{"compound": "CsLiMgI4", "space_group": "I222", "method": "r2SCAN", "energy of formation [eV per atom]": -1.45}
{"compound": "PbZrO3", "space_group": "R3c, rhombohedral", "method": "PBE", "energy of formation [eV per atom]": -2.47}